Simulation summary

Formula & Symmetry & Functional & Remark & Hole mass (harmonic mean over directions) [m_e] \\
\hline
InAl4N2P3 & R3m & r2SCAN meta-GGA & doubtful: the gap is so narrow that the bands may be inverted & 0.312 \\